Simulation summary

## rhombohedral lithium bismuthate (space group No. 148)
revPBE results
theoretical E_gap: 1.29 eV
observed: LiBiO3 (Pccn): optical gap = 1.7 eV (diffuse reflectance)

## monoclinic LaY2AlO6 (space group No. 8)
HSE06@PBE results
theoretical E_gap: 4.60 eV